{"formula": "missing As atom near the interface of Al2O3 on In0.5Ga0.5As(001) terminated by cations", "case": "4.9 Å into the In0.5Ga0.5As from interface 1, the upper cation-terminated (001) face of In0.5Ga0.5As against Al2O3, at a site bonded to 2 Ga + 2 In", "xc": "HSE", "remark": "one site in one model; one charge is only metastable; includes a wider rearrangement of the stack; not converged with the cell's size; this method missed its lab check; includes rebonding", "defect level above the In0.5Ga0.5As VBM for a change of charge from 0 to -1 with atoms frozen in the initial-state geometry [eV]": 1.16, "E(q = -1, geometry of q = 0) − E(q = -1, relaxed geometry) [eV]": 0.46, "defect level above the In0.5Ga0.5As VBM for a change of charge from -1 to 0 with atoms frozen in the initial-state geometry [eV]": 0.33, "E(q = 0, geometry of q = -1) − E(q = 0, relaxed geometry) [eV]": 0.37, "offset ΔQ of the potential energy minima in the configuration coordinate diagram, 0/-1 [amu^½ Å]": 17.5}
{"formula": "vacant As site close to the coherent, pseudomorphic In0.5Al0.5As/In0.5Ga0.5As(001) interface", "case": "9.5 Å into the In0.5Ga0.5As from interface 2, at a site bonded to 2 Ga + 2 In", "xc": "HSE", "remark": "one site in one model; one charge is only metastable; not converged with the cell's size; this method missed its lab check; includes rebonding", "defect level above the In0.5Ga0.5As VBM for a change of charge from -1 to -2 with atoms frozen in the initial-state geometry [eV]": 1.58, "E(q = -2, geometry of q = -1) − E(q = -2, relaxed geometry) [eV]": 0.42, "defect level above the In0.5Ga0.5As VBM for a change of charge from -2 to -1 with atoms frozen in the initial-state geometry [eV]": 0.67, "E(q = -1, geometry of q = -2) − E(q = -1, relaxed geometry) [eV]": 0.49, "offset ΔQ of the potential energy minima in the configuration coordinate diagram, -1/-2 [amu^½ Å]": 9.0}
{"formula": "vacant As site close to the coherent, pseudomorphic In0.5Ga0.5As/InP(001) interface", "case": "0.8 Å into the In0.5Ga0.5As from interface 1, at a site bonded to 1 Ga + 3 In", "xc": "HSE", "remark": "one site in one model; one charge is only metastable; this method missed its lab check; includes rebonding", "defect level above the In0.5Ga0.5As VBM for a change of charge from +1 to 0 with atoms frozen in the initial-state geometry [eV]": 0.97, "E(q = 0, geometry of q = +1) − E(q = 0, relaxed geometry) [eV]": 0.28, "defect level above the In0.5Ga0.5As VBM for a change of charge from 0 to +1 with atoms frozen in the initial-state geometry [eV]": 0.46, "E(q = +1, geometry of q = 0) − E(q = +1, relaxed geometry) [eV]": 0.23, "offset ΔQ of the potential energy minima in the configuration coordinate diagram, +1/0 [amu^½ Å]": 6.1}